DFT results

Compound	Case	Functional	Tantalum–silicon distance [Å]	Shortest Ta–Cl interatomic distance [Å]
gaseous Ta(SiMe3)Cl4⁺	doublet, rearranged, cation of: tetrachloro(trimethylsilyl)tantalum	ωB97X-D3(BJ)	3.908	2.241